Within scalar-relativistic r²SCAN, an isolated neutral As–Bi atom pair (interaction energy as a fraction of the bare internuclear repulsion, lowest state identified) (remark: not checked against measurements; lacks spin-orbit coupling, which matters here) is found to have a screening function at an interatomic distance of 1.1 Å of 0.00419, a screening function at an interatomic distance of 1.2 Å of 0.00294, a screening function at an interatomic distance of 1.3 Å of 0.00207, a screening function at an interatomic distance of 1.4 Å of 0.00144, a screening function at an interatomic distance of 1.5 Å of 0.000985 and a screening function at an interatomic distance of 1.6 Å of 0.000645.
Within HSE06, S on Si's site next to Sn on Si's site in diamond cubic Si (space group Fd-3m) (net spin 0 μB at charge +2 and 1 μB at charge +1) is found to have a (+/2+) thermodynamic transition level above the valence band edge of 0.61 eV and a (+/2+) thermodynamic transition level below the conduction band edge of 0.53 eV.
Within r²SCAN + one-dimensional multiphonon theory with HSE06 coupling, an interstitial ruthenium atom in GaN (N↑ − N↓ equivalent to 0 μB at q = +2 and 1 μB at q = +1) (remark: one charge is never the lowest (negative U); such values missed their lab check badly, and real capture can be far faster) is found to have a direct MPE hole capture cross section at room temperature (initial charge +1) of 2.3e-22 cm².
Within RPBE + defect scattering theory, Al vacancy in Al3Ti (space group I4/mmm) (the 2b Al site, D022 structure) (remark: not checked against measurements) is found to have an orientationally averaged specific residual resistivity (dilute limit) of 15.2 μΩ cm per at.%.
A substitutional cobalt impurity at the hafnium site in monoclinic HfO₂ (space group #14) (M_tot = 3 μ_B at q = +2, M_tot = 2 μ_B at q = +1, metastable state at q = +2) was studied in HSE06 (remark: the same atoms are lower as another defect; the spin is unsure; such values missed their lab check), where its effective phonon energy ħΩ in charge state +2, along the +2/+1 configuration coordinate equals 25 meV, its Franck–Condon energy E_FC in final charge state +1, from the ground-state geometry of initial charge state +2 equals 1.23 eV, its mean number of phonons emitted (Huang–Rhys factor) on relaxing in charge state +1 from the charge +2 geometry equals 37, its effective phonon energy ħΩ in charge state +1, along the +2/+1 configuration coordinate equals 29 meV and its emission bandwidth at 0 K for electron capture by a center of charge +2 equals 0.54 eV.
the reaction chain-C6* → CCCCC* + C* on Si-terminated tetragonal WSi2(112) (chain-C6: a chain of bare carbon atoms) was studied in rev-vdW-DF2 (remark: not checked against measurements; the surface itself rearranges), where its energy change of the surface reaction, each species adsorbed on its own equals 0.66 eV.
Within r2SCAN, an O atom (bonded to 2 Ga and 1 Zn at 1.83 to 2.04 Å) in amorphous gallium-zinc oxide (5:1 Ga:Zn) (quenched structure 2, no defects) (remark: such values missed their lab check; a learned potential made the glass; the sign means little, as η is near 1) is found to have a ¹⁷O QCC (C_Q) of -4.87 MHz and an EFG asymmetry parameter η of 0.94.
Within rev-vdW-DF2, the Zn_Sc defect 0.2 Å beneath the Al/Sc-terminated (111) surface of Al₃Sc (remark: this method missed its lab check on pure metals) is found to have a substitutional formation energy E_form (Zn supplied by solid zinc, Sc removed to solid scandium) of 1.80 eV and a segregation energy ΔE_seg referenced to a like site 4.9 Å beneath the surface (negative values favour this site) of -0.99 eV.
Within HSE06, an O vacancy capturing one H in amorphous In-Zn-O (In:Zn = 2:1) (5-site average, local environment 3 In + 1 Zn) (remark: a learned potential made the glass; not checked against measurements; leaves out levels buried in the valence band; some of its traps are shallow in r2SCAN, and may ionise in a larger cell) is found to have a filled Kohn-Sham defect level relative to the conduction band minimum, charge -1 of -0.49 eV.
Ru(C₂H₅)(CO)₂(a) → Ru(C₂H₅)(CO)(a) + CO(a) on the ruthenium (0001) surface was studied in r²SCAN+rVV10//rev-vdW-DF2 (remark: the same calculation in rev-vdW-DF2 missed its lab check), where its activation energy from the adsorbed reactant equals 0.13 eV.
the gas-phase ion-pair formation e⁻ + MoO2Et → MoO2⁻ + C2H5⁺ + e⁻ was studied in ωB97M-V//ωB97X-D3(BJ) (remark: not checked against measurements), where its minimum energy thermochemically required for the reaction at 0 K equals 9.00 eV.
Within r²SCAN + a Boltzmann size-effect model, Mg2Rh (space group I4/mmm) ((001) top surface, current along [100], single crystal with fully diffuse surfaces) (remark: not checked against measurements; its bulk resistivity comes from a calculation that missed its lab check) is found to have a resistivity of a 5 nm wide square wire at 295 K of 41.4 μΩ-cm, a resistivity of a 10 nm wide square wire at 295 K of 24.1 μΩ-cm and a resistivity of a 20 nm wide square wire at 295 K of 15.3 μΩ-cm.